crystal; space group; theory; result
potassium platinum hydride K3PtH5; P4/mbm; DFT (r2SCAN); "mean vibrational wavenumber of the K sublattice 106 cm-1; mean vibrational wavenumber of the Pt sublattice 77 cm-1; mean vibrational wavenumber of the H sublattice 974 cm-1"
tin tantalum sulfide SnTa3S6; P63/mcm; DFT (r2SCAN); "mean vibrational wavenumber of the Sn sublattice 72 cm-1; mean vibrational wavenumber of the Ta sublattice 148 cm-1; mean vibrational wavenumber of the S sublattice 303 cm-1"
C3H4KN7O; P21; r2SCAN+rVV10; "mean vibrational wavenumber of the K sublattice 129 cm-1; mean vibrational wavenumber of the C sublattice 935 cm-1; mean vibrational wavenumber of the O sublattice 341 cm-1; mean vibrational wavenumber of the N sublattice 718 cm-1; mean vibrational wavenumber of the H sublattice 1684 cm-1"
MnN2Se2; C2/m; r2SCAN+rVV10; "mean vibrational wavenumber of the Mn sublattice 222 cm-1; mean vibrational wavenumber of the N sublattice 467 cm-1; mean vibrational wavenumber of the Se sublattice 145 cm-1"
HoAsSe; Pnma; DFT (r2SCAN); "arithmetic mean of the phonon frequencies 136 cm-1; ΘD from the first moment of the phonon DOS 261 K; widest phononic band gap 0 cm-1; zero-point vibrational energy (ZPVE) 25.3 meV atom⁻¹; cv at 298 K 0.226 J/(g K)"
C14H14Cu2I2N4; P-1; r2SCAN+rVV10; "mean vibrational wavenumber of the Cu sublattice 135 cm-1; mean vibrational wavenumber of the C sublattice 856 cm-1; mean vibrational wavenumber of the N sublattice 730 cm-1; mean vibrational wavenumber of the H sublattice 1669 cm-1; mean vibrational wavenumber of the I sublattice 69 cm-1"
rubidium manganese telluride Rb2MnTe2; Ibam; r2SCAN+rVV10; "mean vibrational wavenumber of the Rb sublattice 69 cm-1; mean vibrational wavenumber of the Mn sublattice 154 cm-1; mean vibrational wavenumber of the Te sublattice 84 cm-1"
Mg3IrO6; R-3; DFT (r2SCAN); "mean vibrational wavenumber of the Mg sublattice 302 cm-1; mean vibrational wavenumber of the Ir sublattice 203 cm-1; mean vibrational wavenumber of the O sublattice 451 cm-1"
MgB4O7; Cmcm; DFT (r2SCAN); "mean vibrational wavenumber of the Mg sublattice 324 cm-1; mean vibrational wavenumber of the B sublattice 847 cm-1; mean vibrational wavenumber of the O sublattice 618 cm-1"
wurtzite ZnTe; P63mc; r2SCAN+rVV10; "mean vibrational wavenumber of the Zn sublattice 140 cm-1; mean vibrational wavenumber of the Te sublattice 117 cm-1"
HfS; I41md; DFT (r2SCAN); "mean vibrational wavenumber of the Hf sublattice 140 cm-1; mean vibrational wavenumber of the S sublattice 317 cm-1"
Ti4CN3; Pm-3m; DFT (r2SCAN); "mean vibrational wavenumber of the Ti sublattice 268 cm-1; mean vibrational wavenumber of the C sublattice 615 cm-1; mean vibrational wavenumber of the N sublattice 529 cm-1"
strontium calcium rhodium oxide Sr3CaRhO6; R-3c; DFT (r2SCAN); "mean vibrational wavenumber of the Sr sublattice 140 cm-1; mean vibrational wavenumber of the Ca sublattice 252 cm-1; mean vibrational wavenumber of the Rh sublattice 255 cm-1; mean vibrational wavenumber of the O sublattice 373 cm-1"
BiBO3; P21/c; DFT (r2SCAN); "mean vibrational wavenumber of the Bi sublattice 105 cm-1; mean vibrational wavenumber of the B sublattice 882 cm-1; mean vibrational wavenumber of the O sublattice 458 cm-1"
calcium bismuth oxide Ca4Bi6O13; Amm2; DFT (r2SCAN); "mean vibrational wavenumber of the Ca sublattice 216 cm-1; mean vibrational wavenumber of the Bi sublattice 111 cm-1; mean vibrational wavenumber of the O sublattice 353 cm-1"
copper titanium molybdenum selenide Cu6TiMoSe8; P-42m; DFT (r2SCAN); "arithmetic mean of the phonon frequencies 165 cm-1; ΘD from the first moment of the phonon DOS 316 K; widest phononic band gap 61 cm-1; zero-point vibrational energy (ZPVE) 30.6 meV atom⁻¹; cv at 298 K 0.324 J/(g K)"
BaZnTiSe4; P4/nbm; r2SCAN+rVV10; "mean vibrational wavenumber of the Ba sublattice 79 cm-1; mean vibrational wavenumber of the Zn sublattice 144 cm-1; mean vibrational wavenumber of the Ti sublattice 282 cm-1; mean vibrational wavenumber of the Se sublattice 136 cm-1"
MgTiNi2Bi2; I-42d; DFT (r2SCAN); "mean vibrational wavenumber of the Mg sublattice 227 cm-1; mean vibrational wavenumber of the Ti sublattice 207 cm-1; mean vibrational wavenumber of the Ni sublattice 185 cm-1; mean vibrational wavenumber of the Bi sublattice 104 cm-1"
Tm(SO4)(OH); P21/c; DFT (r2SCAN); "mean vibrational wavenumber of the Tm sublattice 131 cm-1; mean vibrational wavenumber of the H sublattice 1679 cm-1; mean vibrational wavenumber of the S sublattice 703 cm-1; mean vibrational wavenumber of the O sublattice 508 cm-1"
rubidium titanium fluoride Rb2TiF6; P63mc; DFT (r2SCAN); "mean vibrational wavenumber of the Rb sublattice 78 cm-1; mean vibrational wavenumber of the Ti sublattice 362 cm-1; mean vibrational wavenumber of the F sublattice 273 cm-1"
CrPTeS3; C2/m; r2SCAN+rVV10; "mean vibrational wavenumber of the Cr sublattice 224 cm-1; mean vibrational wavenumber of the P sublattice 378 cm-1; mean vibrational wavenumber of the Te sublattice 113 cm-1; mean vibrational wavenumber of the S sublattice 249 cm-1"
berlinite-type BPO4; -; DFT (r2SCAN); "mean vibrational wavenumber of the B sublattice 825 cm-1; mean vibrational wavenumber of the P sublattice 671 cm-1; mean vibrational wavenumber of the O sublattice 587 cm-1"
BaCrP2O7; P-1; r2SCAN+U; "mean vibrational wavenumber of the Ba sublattice 96 cm-1; mean vibrational wavenumber of the Cr sublattice 228 cm-1; mean vibrational wavenumber of the P sublattice 637 cm-1; mean vibrational wavenumber of the O sublattice 511 cm-1"
zinc molybdenum oxide ZnMo2O7; P21; DFT (r2SCAN); "mean vibrational wavenumber of the Zn sublattice 176 cm-1; mean vibrational wavenumber of the Mo sublattice 292 cm-1; mean vibrational wavenumber of the O sublattice 438 cm-1"
LiZrNiGa; F-43m; DFT (r2SCAN); "mean vibrational wavenumber of the Li sublattice 421 cm-1; mean vibrational wavenumber of the Zr sublattice 177 cm-1; mean vibrational wavenumber of the Ni sublattice 180 cm-1; mean vibrational wavenumber of the Ga sublattice 166 cm-1"
laffittite (AgHgAsS3); -; DFT (r2SCAN); "mean vibrational wavenumber of the Ag sublattice 67 cm-1; mean vibrational wavenumber of the Hg sublattice 56 cm-1; mean vibrational wavenumber of the As sublattice 169 cm-1; mean vibrational wavenumber of the S sublattice 231 cm-1"
BaVAs2O8; P21/c; r2SCAN+U; "mean vibrational wavenumber of the Ba sublattice 83 cm-1; mean vibrational wavenumber of the V sublattice 357 cm-1; mean vibrational wavenumber of the As sublattice 321 cm-1; mean vibrational wavenumber of the O sublattice 455 cm-1"
barium copper telluride BaCu2Te2; Pnma; r2SCAN+rVV10; "mean vibrational wavenumber of the Ba sublattice 84 cm-1; mean vibrational wavenumber of the Cu sublattice 105 cm-1; mean vibrational wavenumber of the Te sublattice 110 cm-1"
příbramite (CuSbSe2); Pnma; r2SCAN+rVV10; "mean vibrational wavenumber of the Cu sublattice 122 cm-1; mean vibrational wavenumber of the Sb sublattice 102 cm-1; mean vibrational wavenumber of the Se sublattice 144 cm-1"
TlPO3; P21/c; DFT (r2SCAN); "mean vibrational wavenumber of the Tl sublattice 43 cm-1; mean vibrational wavenumber of the P sublattice 617 cm-1; mean vibrational wavenumber of the O sublattice 495 cm-1"
MnInAlS4; I-4; DFT (r2SCAN); "mean vibrational wavenumber of the Mn sublattice 161 cm-1; mean vibrational wavenumber of the In sublattice 124 cm-1; mean vibrational wavenumber of the Al sublattice 326 cm-1; mean vibrational wavenumber of the S sublattice 250 cm-1"
Er2SiO4S; Cmce; DFT (r2SCAN); "mean vibrational wavenumber of the Er sublattice 127 cm-1; mean vibrational wavenumber of the Si sublattice 607 cm-1; mean vibrational wavenumber of the O sublattice 483 cm-1; mean vibrational wavenumber of the S sublattice 255 cm-1"